Within optB88-vdW//rev-vdW-DF2, the reaction Ti(N(CH3)2)3(NH2)(Cp)* → Ti(N(CH3)2)3(Cp)* + NH2* on N/Ti-terminated TiN(100) (remark: the same calculation in rev-vdW-DF2 missed its lab check) is found to have a forward barrier Ea,fwd, referenced to the adsorbed reactant of 0.76 eV.

Within RPBE, Si_Al at the NiAl(110)//Ru(0001) CSL interface (Γ = 1/0.93 atoms/nm², 8:15 interface supercell, twisted by 30°, Ru lattice strained -0.2% and -2.2%) (remark: the same calculation in r2SCAN missed its lab check; an idealized interface, with no sites tried inside the Ru; the conductor would break within itself first) is found to have a Rice-Wang ΔW_sep per solute, solute retained on the cleaved Ru surface (< 0 embrittling) of 1.17 eV.

gaseous CCl3Br⁺ (doublet, in loosely held pieces, cation of: bromotrichloromethane) was studied in ωB97X-D3(BJ), where its minimum internuclear distance r_min(C–Cl) equals 1.639 Å and its distance between C and Br equals 3.463 Å.

an oxygen vacancy near the a-Al2O3/β-Ga2O3(-201) interface (5.0 Å into the amorphous Al2O3 from interface 1, total charge +1, reaction: H in the O vacancy → the vacancy + H on a nearby anion) was studied in HISS (remark: one path at one site in one model; the reactants have a lower arrangement; not checked against measurements), where its forward activation energy equals 2.91 eV and its reaction energy equals 2.18 eV.

Within HSE06-D3(BJ)//r2SCAN+rVV10, (cyclopentadienyl)tris(dimethylamido)hafnium adsorbed on a full inhibitor layer of butyltrihydroxysilane (bound by Si(nBu)(OH)3 + H* → SiC4H11O2* + H2O; 2.8 per nm²), less one molecule per cell, on amorphous SiO2 with 4.1 OH per nm² (1.45 nm² cell) (remark: not checked against measurements; a better pose may have been missed; one patch of a glass that a learned potential made; the slab has a lower form) is found to have an energy change on adsorption of the intact molecule (negative if bound) of -0.87 eV.

the gas-phase dissociation SiH(NMe2)3⁺ → Si(NMe2)3 + H⁺ was studied in ωB97M-V//ωB97X-D3(BJ) (remark: not checked against measurements), where its E_diss at 0 K equals 10.08 eV.

Within ωB97M-V/C-PCM//B3LYP-D4, the wet-etch step in which aqueous H2O2 breaks the Hf-O bond of the HfO2 cluster model Hf(OH)2F-OHf(OH)3 while keeping its own O-O bond (+3 explicit H₂O, c(etchant) = 1 mol/L, metal first coordinates the entering group, alternative to the most favorable path found) (remark: this method missed its lab check; rough, as a constrained structure stands in for a saddle; the metal has fewer neighbors than in many solids, so may react far more easily than its film; the metal may hold too few waters; ωB97M-V's barriers on metals are below measured ones; forms with a further bridge, which can be much lower, were left out) is found to have a Gibbs energy of activation at 25 °C taken as the largest increase from the reactants or any preceding minimum of 74.3 kJ mol⁻¹.

the gas-phase reaction GeMe4 + HF → GeMe3F + CH4 was studied in transition-state theory on ωB97M(2)//PBE0-D3(BJ) (remark: not checked against measurements; the barrier from the reactants' complex may be much higher), where its log10 k_eff (s⁻¹) per molecule at 100 Pa co-reactant pressure and 200 °C equals -13.3, its log10 k_eff (s⁻¹) per molecule at 100 Pa co-reactant pressure and 300 °C equals -10.4 and its log10 k_eff (s⁻¹) per molecule at 100 Pa co-reactant pressure and 400 °C equals -8.4.

Al at the coincidence interface of Mo(110) with Si-terminated 3C-SiC(111) (one solute atom per 0.84 nm², matched at 6:5 surface cells, rotated by 19.5°, SiC strained by 2.3% and 0.2%) was studied in r2SCAN (remark: not checked against measurements; an idealized interface, with no sites tried inside the SiC), where its E_seg^FS, solute from a bulk substitutional site in Mo to the Mo fracture surface (negative = binding) equals -0.98 eV.

Within B3LYP-D4/C-PCM, the first intermediate in the aqueous cleavage of the Si-O bond of SiF3-OSi(OH)3 (a cluster model of SiO2) by F⁻ with NH4⁺ (3 further explicit waters, etchant at 1 mol/L, its parts already together, associative path; at this point: adduct) is found to have an interatomic distance r(Si-O) for the bond to the departing group of 1.641 Å.

Within binary-encounter-Bethe (BEB) theory on Hartree-Fock orbitals with an ωB97M-V threshold, gaseous Ni(C2H4)(CO) (name: carbonyl(ethylene)nickel) (remark: not checked against measurements; its ionization threshold is unsure; Hartree-Fock's electronic state may differ from DFT's) is found to have a total electron-impact ionization cross section at 50 eV of 9.49 Å², a total electron-impact ionization cross section at 70 eV of 10.6 Å², a total electron-impact ionization cross section at 100 eV of 11.0 Å², a total electron-impact ionization cross section at 200 eV of 9.73 Å², a total electron-impact ionization cross section at 500 eV of 6.39 Å² and a total electron-impact ionization cross section at 1000 eV of 4.08 Å².

Within scalar-relativistic MP2, an isolated pair of neutral C and O atoms (lowest electronic state found, spin-unrestricted) (remark: unlike r2SCAN's) is found to have a number of excess majority-spin electrons at a distance of 0.25 Å of 0.00 and a number of excess majority-spin electrons at a distance of 0.3 Å of 0.00.

The reaction HfCl4 → HfCl3* + Cl* at a full inhibitor layer of butylamine (bound by BuNH2 + OH* → C4H10N* + H2O; 4.2 per nm²), less one molecule per cell, on amorphous HfO2 film surface with an areal OH density of 6.7/nm² (in-plane cell area 1.19 nm², pressure of the gas 10 Pa) was studied in transition-state theory on HSE06-D3(BJ)//r2SCAN+rVV10 (remark: not checked against measurements; an unconfirmed saddle; one patch of a glass that a learned potential made; with estimated vibrations), where its log10(k/s⁻¹) from the adsorbed state at 250 °C equals 8.8.

Within HSE06 on r2SCAN geometries, an O atom (bonded to 2 In and 1 Ga; to 3 In and 1 Ga without the defect; 1.73 Å from the defect) at interstitial H (charge +1; as a hydroxyl; nearest metals Zn at 2.5 Å, In at 2.6 Å, In at 2.7 Å, In at 3.1 Å and Ga at 3.2 Å) in amorphous InGaZnO_x (In/Ga/Zn molar ratio 5/1/6) (remark: such values missed their lab check; a learned potential made the glass) is found to have a C_Q(¹⁷O) of 2.12 MHz.

Within rev-vdW-DF2, Au_6 on clean Si(100)-p(2×2) with buckled dimers (lowest-energy structure found, unreacted with the surface) (remark: the same calculation in r2SCAN+rVV10 missed its lab check; may include a change of the surface itself; a larger cell may hold a lower, longer shape; rests on an intact structure that is metastable against reacting with the surface) is found to have a per-atom dissociation energy of the supported cluster into isolated adatoms of 0.13 eV and an adatom detachment energy (one atom, final state an isolated adatom) of 0.18 eV.

Within PBEsol ΔSCF on r2SCAN+rVV10 geometries, a C atom (bonded to 3 H and Al, and to In of the surface) of intact adsorbed AlMe3 on clean a-InGaZnO4 slab (coverage = 0.86/nm2) (remark: not checked against measurements; one small patch, and a learned potential made the glass; at best metastable, as a reacted form is lower) is found to have a ΔEB(C 1s) relative to gaseous Me3Al (reference C bound to 3 H and Al) of 0.06 eV.